Calculated properties

LAK on r2SCAN geometries predicts that an O atom (bonded to 4 In; 2.36 Å from the defect) at an O vacancy with one H 2.3 Å away (charge -1; as H on metal; the missing O was bonded to 1 In and 2 Zn; the metals nearest to the vacant site are Zn at 1.5 Å, Zn at 1.6 Å, In at 1.8 Å, In at 3.0 Å and In at 3.7 Å) in a-In-Zn-O (cation ratio In:Zn = 5:1) (remark: such values missed their lab check; a learned potential made the glass; it may ionize in a larger cell; metals trap two of the electrons, and in HSE06 such forms are almost never as stable as charge +1) has a nuclear quadrupole coupling constant C_Q of ¹⁷O of -2.05 MHz.
DFT-HSE06 gives Si on Hf's site next to Sr on Hf's site in monoclinic HfO2 in P21/c (charge -1, spin 1/2, about C1 symmetry, nucleus: Sr with 7 O at 2.27 to 2.61 Å, part of the defect, 4.41 Å from the atom with the most spin) (remark: this charge is never the stable one) an atomic spin population (Voronoi partitioning) of 0.005 electrons, a l = 0 projected spin population in the atom's PAW sphere of 0.002 electrons, an integrated p spin density inside the atomic PAW sphere of 0.002 electrons and an integrated d spin density inside the atomic PAW sphere of 0.002 electrons.
DFT-r2SCAN predicts that an interstitial Ga atom in a-SiOₓ (x = 1.75) (charge +1, mean over cells' lowest sites) (remark: the glass is a bond-switching model) has a spin moment of the whole cell (N↑ − N↓) of 0.0 μ_B.
DFT-r2SCAN predicts that C at the Rh(111)/TiN(001) coincidence interface (one solute atom per 1.00 nm², matched at 16:11 surface cells, rotated by 4.3°, TiN strained by 2.4% and -0.8%) (remark: not checked against measurements; an idealized interface, with no sites tried inside the TiN) has a solute binding energy at the most stable site relative to an interstitial site in bulk Rh, negative if bound of -0.66 eV.
r2SCAN+rVV10 predicts that monolayer AlGaSeTe₂ in the α-In₂Se₃ structure (bottom to top: Te-Al-Se-Ga-Te) (the polar form is the one with its fourfold metal below, lowest form kept from a search in a 1×1 cell, on the polar form's lattice, space group P3m1) (remark: not checked against measurements; the gap closes away from the polar form, so it's sensitive to the k-mesh; the polar form is unstable; only roughly relaxed, and may have returned to the polar or another known form) has an energy measured from that of the polar configuration of -288.00 meV per 5-atom cell.
DFT-r2SCAN gives a Zn atom (bonded to 5 O; 3.85 Å from the defect) at an O vacancy (charge +2; the missing O was bonded to 3 Ga; nearest metals Ga at 1.9 Å, Ga at 2.8 Å, Ga at 2.9 Å, Ga at 3.1 Å and Ga at 3.6 Å) in amorphous Ga-Zn oxide (Ga:Zn = 5:1) (remark: not checked against measurements; a learned potential made the glass; includes a lasting rearrangement of the glass; without the cell's charged background, about 0.2 eV higher per unit of positive charge; with the core hole its sign may differ) an initial-state Zn 1s core-level shift (CLS) from the mean Zn binding energy in the defect-free film of 0.06 eV and a Zn 1s BE shift (initial state only, same atom, defective minus pristine) of -0.13 eV.
r2SCAN ΔSCF on r2SCAN+rVV10 geometries gives a Co atom (in C12H10Co2O6; bonded to 4 C and Co, and to O of the surface) of reacted dicobalt hexacarbonyl tert-butylacetylene (rearranged) on clean monoclinic ZrO₂(1̄11) slab (coverage 0.75 per nm²) (remark: not checked against measurements; other products may be lower; less sure for a transition metal in a compound) a core-level Co 2p3/2 binding-energy shift (relative to Co bonded to 5 C and Co in gaseous CCTBA) of -0.35 eV, an initial-state part of the Co 2p3/2 shift (relative to Co bonded to 5 C and Co in gaseous CCTBA) of 0.60 eV and a final-state (screening) part of the Co 2p3/2 shift (relative to Co bonded to 5 C and Co in gaseous CCTBA) of -0.95 eV.
rev-vdW-DF2 predicts that Br atom transfer from adsorbed SiBr₂I₂ to the Si-terminated Mo₅Si₃(110) surface, leaving SiBrI₂* (remark: not checked against measurements) has a reaction energy with each species adsorbed separately of -0.41 eV.
RPBE//rev-vdW-DF2 predicts that SiH₃Cl on CoSi₂(111), Si-terminated, precovered with iPr-dad (0.7 nm⁻²) (1.49 nm² cell, iPr-dad: 1,4-diisopropyl-1,4-diazabutadiene) (remark: the same calculation in rev-vdW-DF2 missed its lab check on clean surfaces; the clean surface's cell may differ in width) has an adsorption energy difference from the bare surface (positive if weaker) of 0.01 eV.
optB88-vdW//rev-vdW-DF2 predicts that HCl* dissociation to Cl* and H* on the Ni(111) surface (remark: not checked against measurements) has a reaction energy with each species adsorbed separately of -1.63 eV.
BEEF-vdW on rescaled rev-vdW-DF2 geometries gives a layer of atomic F on the Ni-terminated δ-Ni2Si(100) surface (axes b < a < c, 5.7 F atoms/nm²) (remark: the same calculation in rev-vdW-DF2 missed its lab check on pure metals; the clean slab may be magnetic) an integral adsorption energy per F atom relative to gaseous HF − ½ H₂, negative if exothermic of -0.76 eV.
r2SCAN+rVV10//rev-vdW-DF2 predicts that gaseous AlC8H22N3 in the saturated vapor over solid Al2(NHtBu)2(NMe2)4 (molecular crystal, space group P21/c, 2 formula units per primitive cell) (remark: the same calculation in rev-vdW-DF2 missed its lab check on differences between like compounds; melting and decomposition are ignored) has a gas-phase mole fraction at the 1 Torr saturation temperature of 4.9e-07.